Computed values

With DFT (r2SCAN), we obtain for a Zn atom (bonded to 5 O; to 4 O without the defect; 2.89 Å from the defect) at interstitial H (charge +1; as a hydroxyl; nearest metals Zn at 2.5 Å, In at 2.6 Å, Zn at 2.6 Å, Ga at 2.7 Å and Zn at 2.9 Å) in low-density non-crystalline InGaZnO4 (mass density 5.53 g/cm³) (remark: not checked against measurements; a learned potential made the glass; the structure isn't a minimum in HSE06; includes a lasting rearrangement of the glass; without the cell's charged background, about 0.2 eV higher per unit of positive charge; with the core hole its sign may differ) a Zn 1s XPS binding energy shift (initial-state approximation) referenced to the mean of all Zn sites in the defect-free film of 0.19 eV and an initial-state Zn 1s core-level binding energy shift relative to the same atom in the defect-free structure of 0.18 eV.

Calculations on a Zn atom (bonded to 4 O and 1 H; to 5 O without the defect; 2.11 Å from the defect) at an O vacancy holding two H (charge 0; as two H on metals; the missing O was bonded to 1 Ga and 3 Zn; nearest metals Ga at 1.8 Å, Zn at 2.0 Å, Zn at 2.2 Å, Zn at 2.2 Å and Ga at 3.0 Å) in amorphous 1:3:2 indium-gallium-zinc oxide with DFT (r2SCAN) (remark: not checked against measurements; a learned potential made the glass; with the core hole its sign may differ) yield a Zn 1s XPS binding energy shift (initial-state approximation) referenced to the mean of all Zn sites in the defect-free film of 0.74 eV and an initial-state Zn 1s core-level binding energy shift relative to the same atom in the defect-free structure of 0.90 eV.

Calculations on a Zn atom (bonded to 4 O and 1 H; to 5 O without the defect; 1.90 Å from the defect) at an O vacancy holding one H (charge +1; as H on metal; the missing O was bonded to 2 In and 2 Zn; nearest metals Zn at 2.0 Å, In at 2.3 Å, Zn at 2.4 Å, In at 2.5 Å and Zn at 2.9 Å) in amorphous 5:1:6 indium-gallium-zinc oxide with DFT (r2SCAN) (remark: not checked against measurements; a learned potential made the glass; without the cell's charged background, about 0.2 eV higher per unit of positive charge; with the core hole its sign may differ) yield a Zn 1s XPS binding energy shift (initial-state approximation) referenced to the mean of all Zn sites in the defect-free film of 0.48 eV and an initial-state Zn 1s core-level binding energy shift relative to the same atom in the defect-free structure of 0.68 eV.

With DFT (r2SCAN), we obtain for a Zn atom (bonded to 4 O and 1 H; to 5 O without the defect; 2.01 Å from the defect) at an O vacancy holding one H (charge +1; as H on metal; the missing O was bonded to 1 In, 2 Ga and 1 Zn; nearest metals Ga at 1.8 Å, Zn at 2.0 Å, Ga at 2.3 Å, In at 2.6 Å and In at 3.3 Å) in amorphous 2:1:3 indium-gallium-zinc oxide (remark: not checked against measurements; a learned potential made the glass; without the cell's charged background, about 0.2 eV higher per unit of positive charge; with the core hole its sign may differ) a Zn 1s XPS binding energy shift (initial-state approximation) referenced to the mean of all Zn sites in the defect-free film of 0.10 eV and an initial-state Zn 1s core-level binding energy shift relative to the same atom in the defect-free structure of 0.17 eV.

Calculations on a Zn atom (bonded to 4 O; to 5 O without the defect; 3.15 Å from the defect) at interstitial H (charge -1; as a hydroxyl; nearest metals Zn at 2.5 Å, Zn at 2.6 Å, Zn at 2.7 Å, Ga at 2.8 Å and Ga at 2.8 Å) in amorphous 1:3:6 indium-gallium-zinc oxide with DFT (r2SCAN) (remark: not checked against measurements; a learned potential made the glass; metals trap two of the electrons, and in HSE06 such forms are almost never as stable as charge +1; without the cell's charged background, about 0.2 eV higher per unit of positive charge; with the core hole its sign may differ) yield a Zn 1s XPS binding energy shift (initial-state approximation) referenced to the mean of all Zn sites in the defect-free film of 0.41 eV and an initial-state Zn 1s core-level binding energy shift relative to the same atom in the defect-free structure of 0.28 eV.

With DFT (r2SCAN), we obtain for a Zn atom (bonded to 4 O; 3.84 Å from the defect) at an O vacancy (charge +2; the missing O was bonded to 3 In and 2 Zn; nearest metals Zn at 2.2 Å, In at 2.4 Å, In at 2.4 Å, Zn at 2.4 Å and In at 2.6 Å) in a-In-Zn-O (cation ratio In:Zn = 1:2) (remark: not checked against measurements; a learned potential made the glass; without the cell's charged background, about 0.2 eV higher per unit of positive charge; with the core hole its sign may differ) a Zn 1s XPS binding energy shift (initial-state approximation) referenced to the mean of all Zn sites in the defect-free film of 0.29 eV and an initial-state Zn 1s core-level binding energy shift relative to the same atom in the defect-free structure of 0.09 eV.

With DFT (r2SCAN), we obtain for a Zn atom (bonded to 3 O and 1 H; to 4 O without the defect; 1.82 Å from the defect) at an O vacancy holding one H (charge +1; as H on metal; the missing O was bonded to 1 In, 1 Ga and 2 Zn; nearest metals In at 2.0 Å, Zn at 2.3 Å, Zn at 2.4 Å, Ga at 2.7 Å and Zn at 3.5 Å) in amorphous In-Ga-Zn oxide (In:Ga:Zn = 1:1:2) (remark: not checked against measurements; a learned potential made the glass; includes a lasting rearrangement of the glass; without the cell's charged background, about 0.2 eV higher per unit of positive charge; with the core hole its sign may differ) a Zn 1s XPS binding energy shift (initial-state approximation) referenced to the mean of all Zn sites in the defect-free film of 0.85 eV and an initial-state Zn 1s core-level binding energy shift relative to the same atom in the defect-free structure of 0.69 eV.

Calculations on a Zn atom (bonded to 4 O; 2.94 Å from the defect) at interstitial H (charge -1; as H on metal; nearest metals Zn at 1.6 Å, Zn at 1.9 Å, Zn at 2.4 Å, Zn at 2.4 Å and Zn at 2.9 Å) in amorphous In-Zn oxide (In:Zn = 1:5) with DFT (r2SCAN) (remark: not checked against measurements; a learned potential made the glass; usually not the lowest form at this charge; without the cell's charged background, about 0.2 eV higher per unit of positive charge; with the core hole its sign may differ) yield a Zn 1s XPS binding energy shift (initial-state approximation) referenced to the mean of all Zn sites in the defect-free film of 0.37 eV and an initial-state Zn 1s core-level binding energy shift relative to the same atom in the defect-free structure of 0.04 eV.

Calculations on a Zn atom (bonded to 4 O; 3.46 Å from the defect) at an O vacancy holding two H (charge 0; as two H on metals; the missing O was bonded to 2 In and 2 Zn; nearest metals In at 2.1 Å, Zn at 2.2 Å, Zn at 2.3 Å, In at 2.3 Å and Zn at 3.3 Å) in a-In-Zn-O (cation ratio In:Zn = 2:1) with DFT (r2SCAN) (remark: not checked against measurements; a learned potential made the glass; with the core hole its sign may differ) yield a Zn 1s XPS binding energy shift (initial-state approximation) referenced to the mean of all Zn sites in the defect-free film of 0.01 eV and an initial-state Zn 1s core-level binding energy shift relative to the same atom in the defect-free structure of 0.09 eV.

Calculations on a Zn atom (bonded to 4 O; 3.55 Å from the defect) at an O vacancy (charge +2; the missing O was bonded to 2 In and 1 Ga; nearest metals In at 2.3 Å, In at 2.4 Å, Ga at 2.6 Å, Zn at 3.4 Å and Ga at 3.5 Å) in amorphous 3:1:2 indium-gallium-zinc oxide with DFT (r2SCAN) (remark: not checked against measurements; a learned potential made the glass; without the cell's charged background, about 0.2 eV higher per unit of positive charge; with the core hole its sign may differ) yield a Zn 1s XPS binding energy shift (initial-state approximation) referenced to the mean of all Zn sites in the defect-free film of -0.40 eV and an initial-state Zn 1s core-level binding energy shift relative to the same atom in the defect-free structure of -0.07 eV.

Calculations on a Zn atom (bonded to 4 O; 3.05 Å from the defect) at interstitial H (charge -1; as H on metal; nearest metals In at 1.8 Å, Zn at 2.3 Å, In at 2.8 Å, Zn at 3.0 Å and Zn at 3.1 Å) in amorphous 4:2:3 indium-gallium-zinc oxide with DFT (r2SCAN) (remark: not checked against measurements; a learned potential made the glass; usually not the lowest form at this charge; without the cell's charged background, about 0.2 eV higher per unit of positive charge; with the core hole its sign may differ) yield a Zn 1s XPS binding energy shift (initial-state approximation) referenced to the mean of all Zn sites in the defect-free film of 0.15 eV and an initial-state Zn 1s core-level binding energy shift relative to the same atom in the defect-free structure of 0.19 eV.

Calculations on a Zn atom (neighbours O at 1.96, 2.09, 2.22 and 2.29 Å; H at 1.68 Å; nearest metal Zn at 2.70 Å; 1.68 Å from the defect) at interstitial H (charge -1; as H on metal; nearest metals Zn at 1.7 Å, Zn at 1.8 Å, Zn at 1.9 Å, In at 3.3 Å and In at 3.3 Å) in amorphous 5:1:3 indium-gallium-zinc oxide with DFT (r2SCAN) (remark: not checked against measurements; a learned potential made the glass; usually not the lowest form at this charge; without the cell's charged background, about 0.2 eV higher per unit of positive charge; with the core hole its sign may differ) yield a Zn 1s XPS binding energy shift (initial-state approximation) referenced to the mean of all Zn sites in the defect-free film of 0.49 eV and an initial-state Zn 1s core-level binding energy shift relative to the same atom in the defect-free structure of -0.07 eV.